DFT results

Calculations on TaNb3N4 in P3m1 with MACE-MPA-0 (machine-learned potential) yield an arithmetic mean of the Voigt and Reuss shear moduli of 41.89 GPa, an E_VRH of 118.2 GPa, a stiffness matrix element C11 of 272.3 GPa, a stiffness matrix element C12 of 198.8 GPa, a stiffness matrix element C13 of 186.0 GPa and a stiffness matrix element C33 of 313.0 GPa.

Calculations on ordered Mg0.375Cd0.625Se0.25Te0.75 in R3m with DFT-PBE yield a calculated minimum direct band gap of 0.734 eV.

Calculations on NbOs2Al in Fm-3m with MACE-MPA-0 (machine-learned potential) yield an atomic volume of 15 Å3/atom.

With DFT-HSE06, we obtain for strontium magnesium fluoride (SrMgF4) in P4/mmm a calculated VBM–CBM gap of 7.9 eV.

With DFT (LDA), we obtain for ordered PtGe0.5Si0.5 in Pmc2_1 (+0.75% [010] uniaxial strain) a longest center-to-vertex distance in the Si coordination polyhedron of 2.935 Å and a mean transverse normal strain of -0.256 %.

With DFT-PBE, we obtain for ScV2N2Br in P-6m2 a N(E) within ~0.2 eV of EF of 0.761 states/eV per atom.

Calculations on SnSi2 in P6/mmm with LAK (remark: doubtful: it includes the strain energy of another functional's geometry) yield an E − E(I-4m2) of 615.4 meV atom⁻¹.

With DFT-PBE, we obtain for TaNb2CN2 in C2/m a N(E) within ~0.4 eV of EF of 0.430 states/eV per atom.

Calculations on Cd3S2Se in P3m1 ((0001)-plane biaxial strain: -3%) with DFT-PBEsol yield a calculated minimum direct band gap of 0.445 eV.

Calculations on Cd2SeTe in R3m (+1% biaxial strain in the (0001) plane) with DFT-PBEsol yield an E_strain of 1.253 meV atom⁻¹ and a mean biaxial stress (tension positive) of 0.765 GPa.

With PET-OMat-S (machine-learned potential), we obtain for Nb5P6 in P6_3/mcm a softest optical mode frequency at q = 0 (negative if unstable) of -55.22 cm⁻¹.

Calculations on ordered Sn0.125Si0.875 in R3 with DFT-PBEsol yield a unit-cell edge length a of 9.659 Å, a lattice constant c of 5.700 Å, a ρ of 3.411 g/cm^3, an average distance from each atom to its closest neighbor of 2.380 Å, a smallest first-neighbour distance of silicon of 2.339 Å and a longest center-to-vertex distance in the Si coordination polyhedron of 2.846 Å.